{"compound": "gas-phase reaction P(OMe)3 + H2O → P(OH)(OMe)2 + MeOH", "method": "r2SCAN-D4//PBE0-D3(BJ)", "remark": "not checked against measurements; the barrier from the reactants' complex may be much higher", "activation enthalpy at 298 K (one step, from separated reactants) [kJ/mol]": 137.3}
{"compound": "the gas-phase reaction BiH2Br → BiH + HBr", "method": "r2SCAN-D4//ωB97M-V", "remark": "not checked against measurements; the products need a change of spin", "activation enthalpy at 298 K (one step) [kJ/mol]": 126.6}
{"compound": "gas-phase reaction Mg(OEt)2 + NH3 → Mg(NH2)(OEt) + EtOH", "method": "PBE0-D3(BJ)", "remark": "not checked against measurements; the saddle lies below the separated products; the reactants first form a complex; the barrier from the reactants' complex may be much higher", "activation enthalpy at 298 K (one step, from separated reactants) [kJ/mol]": -44.4, "activation entropy at 298 K and 1 bar (one step, from separated reactants) [J/(mol K)]": -149}
{"compound": "gas-phase reaction CH2CCHC(CH2)OH → CH2CCCCH2 + H2O", "method": "CCSD(T)//PBE0-D3(BJ)", "remark": "the same calculation in ωB97M-V missed its lab check on main-group barriers", "activation enthalpy at 298 K (one step) [kJ/mol]": 327.8}
{"compound": "the gas-phase abstraction MoBr4 + SiH3 → MoBr3 + SiH3Br", "method": "r2SCAN-D4//ωB97X-D3(BJ)", "remark": "the same calculation in ωB97M-V missed its lab check on activation energies", "activation enthalpy at 298 K (from separated reactants, quartet path) [kJ/mol]": -37.9}
{"compound": "gas-phase protolysis MoO2Br2 + (CH3)3CNH2 → MoO2((CH3)3CNH)Br + HBr", "method": "r2SCAN-D4//ωB97X-D3(BJ)", "remark": "the same calculation in ωB97M-V missed its lab check on activation energies", "activation enthalpy at 298 K (from separated reactants, singlet path) [kJ/mol]": 24.6}
{"compound": "the gas-phase addition Nb((CH3)3CN)(N(CH3)2)3 + SiH4 → Nb((CH3)3CNH)(N(CH3)2)3(SiH3)", "method": "r2SCAN-D4//ωB97X-D3(BJ)", "remark": "not checked against measurements", "activation enthalpy at 298 K (from separated reactants, singlet path) [kJ/mol]": 104.5}
{"compound": "oxidative addition CuCl(g) + HI(g) → CuHClI(g)", "method": "r2SCAN-D4//ωB97X-D3(BJ)", "remark": "the same calculation in ωB97M-V missed its lab check on activation energies", "activation enthalpy at 298 K (from separated reactants, triplet path) [kJ/mol]": 157.7}
{"compound": "gas-phase protolysis Ni(tmeda)Cl2 + HI → Ni(tmeda)ClI + HCl", "system": "tmeda: tetramethylethylenediamine", "method": "PW6B95-D3(BJ)//ωB97X-D3(BJ)", "remark": "the same calculation in ωB97M-V missed its lab check on activation energies", "activation enthalpy at 298 K (from separated reactants, triplet path) [kJ/mol]": -15.3}
{"compound": "gas-phase silyl group transfer between InF3 and Si2H6 producing In(SiH3)F2 and SiH3F", "method": "r2SCAN-D4//ωB97X-D3(BJ)", "remark": "not checked against measurements", "activation enthalpy at 298 K (from separated reactants, singlet path) [kJ/mol]": -0.6}
{"compound": "gas-phase reaction ZrCp(NMe2)3 + HF → ZrCpF(NMe2)2 + HNMe2", "method": "r2SCAN-D4//PBE0-D3(BJ)", "remark": "not checked against measurements; the reactants first form a complex; the barrier from the reactants' complex may be much higher", "activation enthalpy at 298 K (one step, from separated reactants) [kJ/mol]": -63.3}
{"compound": "the gas-phase reaction Sn(OiPr)4 + HF → SnF(OiPr)3 + iPrOH", "method": "ωB97M(2)//PBE0-D3(BJ)", "remark": "not checked against measurements; the saddle lies below the separated products; the reactants first form a complex; the barrier from the reactants' complex may be much higher", "activation enthalpy at 298 K (one step, from separated reactants) [kJ/mol]": -28.7}